DFT results

* Ba4Y2Cu7O15 (space group Cmmm): r2SCAN meta-GGA electric field gradient (EFG) V_zz at yttrium nuclei -1.90 ×10²¹ V/m², yttrium electric field gradient (EFG) asymmetry parameter 0.62
* tetragonal AuIr2Hf2 (space group P4/mbm): r2SCAN meta-GGA electric field gradient (EFG) V_zz at hafnium nuclei 20.3 ×10²¹ V/m², hafnium electric field gradient (EFG) asymmetry parameter 0.38, Hf quadrupolar coupling magnitude 1652 MHz, position of the highest-frequency peak in the hafnium NQR spectrum 349 MHz
* Ca2Zn2In3 (space group Cmcm): r2SCAN meta-GGA electric field gradient (EFG) V_zz at zinc nuclei -2.80 ×10²¹ V/m², zinc electric field gradient (EFG) asymmetry parameter 0.52, Zn quadrupolar coupling magnitude 8.25 MHz, position of the highest-frequency peak in the zinc NQR spectrum 2.36 MHz
* V4Co2N (space group Fd-3m): r2SCAN meta-GGA electric field gradient (EFG) V_zz at cobalt nuclei 0.45 ×10²¹ V/m², cobalt electric field gradient (EFG) asymmetry parameter 0.00, Co quadrupolar coupling magnitude 4.57 MHz, position of the highest-frequency peak in the cobalt NQR spectrum 0.979 MHz, electric field gradient (EFG) V_zz at nitrogen nuclei 0.02 ×10²¹ V/m²
* tetragonal Zn3AgCu2 (space group P4/mmm): r2SCAN meta-GGA electric field gradient (EFG) V_zz at copper nuclei 0.39 ×10²¹ V/m², copper electric field gradient (EFG) asymmetry parameter 0.00, Cu quadrupolar coupling magnitude 2.05 MHz, position of the highest-frequency peak in the copper NQR spectrum 1.03 MHz, electric field gradient (EFG) V_zz at silver nuclei 1.11 ×10²¹ V/m², silver electric field gradient (EFG) asymmetry parameter 0.00
* HgCrSeO6 (space group C2): r2SCAN meta-GGA electric field gradient (EFG) V_zz at chromium nuclei -7.03 ×10²¹ V/m², chromium electric field gradient (EFG) asymmetry parameter 0.05, Cr quadrupolar coupling magnitude 25.5 MHz, position of the highest-frequency peak in the chromium NQR spectrum 12.8 MHz, electric field gradient (EFG) V_zz at selenium nuclei 5.78 ×10²¹ V/m², selenium electric field gradient (EFG) asymmetry parameter 0.07
* tetragonal Zn2Cu5Mg (space group P4/mmm): r2SCAN meta-GGA electric field gradient (EFG) V_zz at magnesium nuclei -0.05 ×10²¹ V/m², magnesium electric field gradient (EFG) asymmetry parameter 0.00, Mg quadrupolar coupling magnitude 0.223 MHz, position of the highest-frequency peak in the magnesium NQR spectrum 0.067 MHz
* orthorhombic YGeBi (space group Cmcm): r²SCAN+rVV10 electric field gradient (EFG) V_zz at yttrium nuclei -1.84 ×10²¹ V/m², yttrium electric field gradient (EFG) asymmetry parameter 0.13, electric field gradient (EFG) V_zz at germanium nuclei -9.37 ×10²¹ V/m², germanium electric field gradient (EFG) asymmetry parameter 0.14, Ge quadrupolar coupling magnitude 44.4 MHz, position of the highest-frequency peak in the germanium NQR spectrum 7.39 MHz
* RbTlPb2I6 (space group R3): r²SCAN+rVV10 electric field gradient (EFG) V_zz at rubidium nuclei 1.98 ×10²¹ V/m², rubidium electric field gradient (EFG) asymmetry parameter 0.00, Rb quadrupolar coupling magnitude 6.38 MHz, position of the highest-frequency peak in the rubidium NQR spectrum 3.19 MHz, electric field gradient (EFG) V_zz at thallium nuclei 3.05 ×10²¹ V/m², thallium electric field gradient (EFG) asymmetry parameter 0.00
* triclinic Ir3ZnSr4O12 (space group P-1): r2SCAN meta-GGA electric field gradient (EFG) V_zz at zinc nuclei 0.59 ×10²¹ V/m², zinc electric field gradient (EFG) asymmetry parameter 0.85, Zn quadrupolar coupling magnitude 1.74 MHz, position of the highest-frequency peak in the zinc NQR spectrum 0.472 MHz
* C10H11ClO3 (space group Cc): r²SCAN+rVV10 electric field gradient (EFG) V_zz at chlorine nuclei 35.3 ×10²¹ V/m², chlorine electric field gradient (EFG) asymmetry parameter 0.02, Cl quadrupolar coupling magnitude 69.8 MHz, position of the highest-frequency peak in the chlorine NQR spectrum 34.9 MHz
* tetragonal ZrCu4Se4 (space group I-42m): r2SCAN meta-GGA electric field gradient (EFG) V_zz at zirconium nuclei -0.033 ×10²¹ V/m², zirconium electric field gradient (EFG) asymmetry parameter 0.00, Zr quadrupolar coupling magnitude 0.140 MHz, position of the highest-frequency peak in the zirconium NQR spectrum 0.042 MHz, electric field gradient (EFG) V_zz at selenium nuclei -5.02 ×10²¹ V/m², selenium electric field gradient (EFG) asymmetry parameter 0.14
* orthorhombic cesium tetrathioantimonate (space group Pnma): r²SCAN+rVV10 electric field gradient (EFG) V_zz at antimony nuclei -2.15 ×10²¹ V/m², antimony electric field gradient (EFG) asymmetry parameter 0.77, Sb quadrupolar coupling magnitude 28.2 MHz, position of the highest-frequency peak in the antimony NQR spectrum 7.75 MHz
* orthorhombic InFr3Sb2 (space group Ibam): r²SCAN+rVV10 electric field gradient (EFG) V_zz at indium nuclei -0.71 ×10²¹ V/m², indium electric field gradient (EFG) asymmetry parameter 0.87, In quadrupolar coupling magnitude 13.3 MHz, position of the highest-frequency peak in the indium NQR spectrum 2.08 MHz, electric field gradient (EFG) V_zz at antimony nuclei -25.4 ×10²¹ V/m², antimony electric field gradient (EFG) asymmetry parameter 0.25
* monoclinic AuCu4Pd (space group P2_1/m): r2SCAN meta-GGA electric field gradient (EFG) V_zz at palladium nuclei 1.12 ×10²¹ V/m², palladium electric field gradient (EFG) asymmetry parameter 0.82, Pd quadrupolar coupling magnitude 17.9 MHz, position of the highest-frequency peak in the palladium NQR spectrum 4.89 MHz
* trigonal PuMnTlBr6 (space group P-31c): r²SCAN+U electric field gradient (EFG) V_zz at bromine nuclei -12.3 ×10²¹ V/m², bromine electric field gradient (EFG) asymmetry parameter 0.32, Br quadrupolar coupling magnitude 91.8 MHz, position of the highest-frequency peak in the bromine NQR spectrum 46.7 MHz
* Sr3Rh4Ge4 (space group I-43m): r2SCAN meta-GGA electric field gradient (EFG) V_zz at strontium nuclei -15.2 ×10²¹ V/m², strontium electric field gradient (EFG) asymmetry parameter 0.00, Sr quadrupolar coupling magnitude 112 MHz, position of the highest-frequency peak in the strontium NQR spectrum 18.7 MHz, electric field gradient (EFG) V_zz at rhodium nuclei -1.91 ×10²¹ V/m², rhodium electric field gradient (EFG) asymmetry parameter 0.00
* tetragonal Zn2AuPt2 (space group P4/mbm): r2SCAN meta-GGA electric field gradient (EFG) V_zz at zinc nuclei -5.26 ×10²¹ V/m², zinc electric field gradient (EFG) asymmetry parameter 0.81, Zn quadrupolar coupling magnitude 15.5 MHz, position of the highest-frequency peak in the zinc NQR spectrum 4.24 MHz
* orthorhombic AlAgSeS (space group I2_12_12_1): r2SCAN meta-GGA electric field gradient (EFG) V_zz at selenium nuclei 9.63 ×10²¹ V/m², selenium electric field gradient (EFG) asymmetry parameter 0.79, electric field gradient (EFG) V_zz at sulfur nuclei -5.77 ×10²¹ V/m², sulfur electric field gradient (EFG) asymmetry parameter 0.55, S quadrupolar coupling magnitude 9.69 MHz, position of the highest-frequency peak in the sulfur NQR spectrum 5.08 MHz
* monoclinic AgBaI3 (space group C2/m): r²SCAN+rVV10 electric field gradient (EFG) V_zz at silver nuclei 4.28 ×10²¹ V/m², silver electric field gradient (EFG) asymmetry parameter 0.90, electric field gradient (EFG) V_zz at barium nuclei -4.99 ×10²¹ V/m², barium electric field gradient (EFG) asymmetry parameter 0.43, Ba quadrupolar coupling magnitude 28.5 MHz, position of the highest-frequency peak in the barium NQR spectrum 14.7 MHz
* Li5Cu4P6 (space group Immm): r2SCAN meta-GGA electric field gradient (EFG) V_zz at copper nuclei -1.79 ×10²¹ V/m², copper electric field gradient (EFG) asymmetry parameter 0.98, Cu quadrupolar coupling magnitude 9.53 MHz, position of the highest-frequency peak in the copper NQR spectrum 5.48 MHz
* monoclinic Nb2Ta8Hf (space group C2/m): r2SCAN meta-GGA electric field gradient (EFG) V_zz at hafnium nuclei 4.36 ×10²¹ V/m², hafnium electric field gradient (EFG) asymmetry parameter 0.27, Hf quadrupolar coupling magnitude 355 MHz, position of the highest-frequency peak in the hafnium NQR spectrum 75.5 MHz, electric field gradient (EFG) V_zz at niobium nuclei 1.64 ×10²¹ V/m², niobium electric field gradient (EFG) asymmetry parameter 0.14
* Sr8Pd2Au (space group C2/m): r2SCAN meta-GGA electric field gradient (EFG) V_zz at palladium nuclei -3.75 ×10²¹ V/m², palladium electric field gradient (EFG) asymmetry parameter 0.13, Pd quadrupolar coupling magnitude 59.8 MHz, position of the highest-frequency peak in the palladium NQR spectrum 17.9 MHz
* cubic SnMn3Rb4Cl12 (space group Im-3m): r²SCAN+U+rVV10 electric field gradient (EFG) V_zz at rubidium nuclei 1.12 ×10²¹ V/m², rubidium electric field gradient (EFG) asymmetry parameter 0.00, Rb quadrupolar coupling magnitude 3.60 MHz, position of the highest-frequency peak in the rubidium NQR spectrum 1.80 MHz, electric field gradient (EFG) V_zz at manganese nuclei -2.75 ×10²¹ V/m², manganese electric field gradient (EFG) asymmetry parameter 0.00